DFT results

Ba3Ag2Zn4 [C2/m] by r2SCAN meta-GGA => absorption cross section per particle volume (C_abs/V) for a small sphere immersed in water, 400 to 700 nm 39 μm²/μm³, absorption cross section per particle volume (C_abs/V) for a small sphere immersed in water, 700 to 1350 nm 5.6 μm²/μm³
AsCu4Ge3La2 [P4mm] by r2SCAN meta-GGA => position of the reflectivity dip 670 nm, reflectance at the dip 47 %